{"compound": "diamond-cubic Ge", "space_group": "Fd-3m", "system": "Sn on Ge's site next to interstitial H, at the measured lattice, charge 0, spin 1/2, about C3v symmetry, nucleus: Ge with 4 Ge at 2.45 Å, 4.11 Å from the atom with the most spin, mean of 3 alike", "method": "r²SCAN on HSE06 geometries", "remark": "this charge is never the stable one; sensitive to the k-mesh; rough, as it's sensitive to the k-mesh; the isotropic part lacks core polarization", "isotropic ⁷³Ge hyperfine constant [MHz]": -9.03, "⁷³Ge axial hyperfine parameter b (defined by A∥ = a + 2b) [MHz]": -1.18}